DFT results

m-ZrO2, complex of Ga on the Zr site and Sr on the Zr site by r²SCAN (remark: the host may rearrange around Ga_Zr–Sr_Zr(-1)) → metastable transition level ε(2-/1-) measured from the VBM 1.15 eV
ferroelectric orthorhombic HfO2, complex of Mg on the Hf site and the H interstitial by HSE06 → metastable transition level ε(1-/0) measured from the VBM 0.92 eV, metastable transition level ε(1-/0) measured down from the CBM 5.17 eV, metastable transition level ε(2-/1-) measured from the VBM 5.84 eV, metastable transition level ε(2-/1-) measured down from the CBM 0.25 eV, metastable transition level ε(3-/2-) measured from the VBM 3.20 eV, metastable transition level ε(3-/2-) measured down from the CBM 2.89 eV